The complex formed by La at the Hf position and H in an interstitial position (La_Hf–H_i) in monoclinic hafnium oxide (net spin moment: 2 μB for charge +2, 1 μB for charge +1) was studied in DD-r²SCAN + one-dimensional multiphonon theory with HSE06 coupling (remark: the same atoms are lower as another defect; the host also self-traps holes; from an extrapolated curve; such values missed their lab check badly, and real capture can be far faster), where its direct NMP hole capture cross section, 300 K, charge state +1 equals 6.6e-17 cm².